{"compound": "Au4GaSn", "space_group": "C2/m", "method": "DFT-r2SCAN", "Au 5d orbital occupancy per atom": 9.7, "occupied Au 5d band center relative to the Fermi level [eV]": -4.70, "Ga 4s orbital occupancy per atom": 1.4, "occupied Ga 4s band center relative to the Fermi level [eV]": -6.97, "Ga 4p orbital occupancy per atom": 2.4, "occupied Ga 4p band center relative to the Fermi level [eV]": -4.10}
{"compound": "GaZnSc4", "space_group": "P21/m, #11", "method": "DFT-r2SCAN", "Ga 4p orbital occupancy per atom": 2.9, "occupied Ga 4p band center relative to the Fermi level [eV]": -2.12}
{"compound": "PtPd5Ca6", "space_group": "Cmmm, #65", "method": "DFT-r2SCAN", "Pd 4d orbital occupancy per atom": 9.7, "occupied Pd 4d band center relative to the Fermi level [eV]": -2.63, "Pt 5d orbital occupancy per atom": 9.5, "occupied Pt 5d band center relative to the Fermi level [eV]": -2.76}
{"compound": "MoO3-II", "space_group": "P21/m, #11", "method": "r2SCAN+rVV10", "Mo 4d orbital occupancy per atom": 3.4, "band center ε_4d − E_VBM of occupied Mo states [eV]": -4.15, "O 2p orbital occupancy per atom": 4.7, "band center ε_2p − E_VBM of occupied O states [eV]": -2.57}